First-principles data

| Crystal | Symmetry | Method | Result |
|---|---|---|---|
| Sc2Co2Ga | Immm | r2SCAN | N_3d(E_F) of Sc in states/(eV·Sc atom) 0.51; N_3d(E_F) of Co in states/(eV·Co atom) 0.48; N_4s(E_F) of Ga in states/(eV·Ga atom) 0.023; N_4p(E_F) of Ga in states/(eV·Ga atom) 0.49 |
| SrMg3Sn2 | C2/m, No. 12 | r2SCAN | first-neighbor distance r(Mg–Sn) 2.83 angstrom; first-neighbor distance r(Sr–Sn) 3.49 angstrom |
| CaIn | Pm-3m | r2SCAN | ΔE_f -0.58 eV/atom |
| Ti4WC5 | R-3m, No. 166 | r2SCAN | first-neighbor distance r(Ti–C) 2.15 angstrom; first-neighbor distance r(W–C) 2.17 angstrom |